{"compound": "α-cristobalite SiO2(101) slab bearing 4.9 single silanols (≡Si-OH) per square nanometer of surface", "system": "band of the C-C stretch of CH3 bonded to C (the lower in wavenumber of 2 such; 2 modes per cell) at the reacting site after the step O-SiMe3* + [AlMe2(OiPr)]2 → O-Al2Me3(OiPr)2* + SiMe4 (earlier: SiMe3(NMe2) binds at O-H and loses NMe2 as HNMe2), cell area 1.6 nm²", "method": "rev-vdW-DF2", "remark": "such values missed their lab check in r2SCAN+rVV10; the product may have lower forms", "ω_harm (intensity-weighted mean) [1/cm]": 828}
{"compound": "hydroxylated m-HfO2(001) with 7.6 bridging OH/nm²", "system": "band of the O-H stretch of weakly hydrogen-bonded OH bonded to two Hf (the lower in wavenumber of 2 such; one mode per cell) at the reacting site after the step O-H* + (O)2HfCl2* → (O)3HfCl* + HCl (earlier: HfCl4 binds at O-H and loses Cl as HCl, then the grafted group loses Cl as HCl to another O-H; one surface proton had also moved), cell area 1.1 nm²", "method": "GGA-PBEsol", "remark": "such values missed their lab check in r2SCAN+rVV10; the product may have lower forms", "ω_harm [1/cm]": 3463}
{"compound": "bare Ru(0001)", "system": "band of the symmetric Ru-C stretch of CH2 bonded to C and three Ru (mixed with the skeletal bend at Ru bonded to C and 9 Ru; one mode per cell) at the reacting site before the step ZnEt* → Zn* + Et* (earlier: ZnEt2 dissociates at its bond to Et), 1.0 nm² cell", "method": "rev-vdW-DF2", "remark": "such values missed their lab check in r2SCAN+rVV10", "ω_harm [1/cm]": 354}
{"compound": "Si(100)-(2×1), with one OH and one H on each dimer, and every OH on the same side of the row", "system": "band of the bend of OH bonded to Si (mixed with the Si-O stretch of OH bonded to Si; motion of the slab's own bonds; one mode per cell) at the reacting site after the step O-H* + O-MoO2Cl* → (O)2MoO2* + HCl (earlier: MoO2Cl2 binds at O-H and loses Cl as HCl), 1.2 nm² cell", "method": "rev-vdW-DF2", "remark": "the product may have lower forms", "ω_harm [1/cm]": 864}